compound	space group	system	functional	remark	frequency of the lowest Γ-point optical mode (negative values denote imaginary frequencies) [cm^-1]
NbCrPt<sub>6</sub>	P4/mmm, no. 123	-	SevenNet-l3i5 (machine-learned potential)	-	31.48
SnMgSSe	-	nanosheet, in-plane strain: +0.75%, biaxial	r²SCAN	-	32.49
In<sub>3</sub>GaBSb<sub>5</sub>	R3m, no. 160	-	PET-OMat-S (machine-learned potential)	-	25.36
Lu<sub>3</sub>ZrRu<sub>4</sub>	C2/m, no. 12	-	MACE-MPA-0 (machine-learned potential)	-	53.64
Rb<sub>5</sub>AgO<sub>2</sub>Te	P4/mmm, no. 123	-	MACE-MPA-0 (machine-learned potential)	-	40.78
La<sub>3</sub>PdNi<sub>2</sub>	P4/mmm, no. 123	-	GGA-PBEsol	-	24.95
Pt<sub>6</sub>CoSi<sub>7</sub>	P4/mmm, no. 123	-	MACE-MPA-0 (machine-learned potential)	doubtful: it relaxed to a cell whose proportions differ from the given one's by over 8%	-75.36
Pd<sub>2</sub>Ni<sub>2</sub>SnGe	C2/m, no. 12	-	GGA-PBEsol	-	55.97
Hf<sub>4</sub>BO<sub>3</sub>	Pm-3m, no. 221	-	SevenNet-0 (machine-learned potential)	-	-160.7
Mn<sub>2</sub>Ga<sub>2</sub>Si	P-3m1, no. 164	-	GGA-PBEsol	-	46.42
UAl<sub>3</sub>	Pm-3m, no. 221	uniaxially strained by +2.25% along [001], zero transverse strain	HSE	not the ground state; doubtful	150.6
Cs<sub>2</sub>KRhCl<sub>6</sub>	Fm-3m, no. 225	-	PET-OMat-S (machine-learned potential)	-	12.64